Li₄CuAgSb₂ (P-4m2) by r²SCAN -> net magnetic moment μ 0.0 Bohr magnetons per atom